Simulation summary

Within r²SCAN with HSE06 band edges, the point defect Zn_{Cu} in MgCu2SiSe2S2 (Fmm2) (at the allowed chemical potentials that minimize its formation energy) (remark: further charges may be stable) is found to have a midgap formation energy of 0.95 eV. Within r²SCAN+rVV10 with HSE06 band edges, the point defect O_{Te} in monoclinic GaTe (C2/m) (Wyckoff 4i, x = 0.34, y = 0, z = 0.32, growth conditions giving the defect its lowest formation energy) is found to have a formation energy (charge 0, Fermi level at VBM) of 1.29 eV, a formation energy (charge -1, Fermi level at VBM) of 2.94 eV and a formation energy (charge -2, Fermi level at VBM) of 4.22 eV.